At the r2SCAN ΔSCF level, an O atom (neighbours Zn at 1.90 Å (which has 5 O), Zn at 2.00 Å (4 O), In at 2.13 Å (5 O); 2.42 Å from the defect) at an O vacancy holding one H (charge -1; as H on metal; the missing O was bonded to 2 Ga and 1 Zn; nearest metals Zn at 1.4 Å, Ga at 1.4 Å, Ga at 2.0 Å, Zn at 3.4 Å and Zn at 3.7 Å) in a-InGaZnO$_4$ model prepared by cooling at 3 K/ps (remark: not checked against measurements; a learned potential made the glass; it may ionize in a larger cell; metals trap two of the electrons, and in HSE06 such forms are almost never as stable as charge +1; without the cell's charged background, about 0.2 eV higher per unit of positive charge) shows a core-level O 1s binding-energy shift (relative to its element's mean in the defect-free film) of -1.16 eV.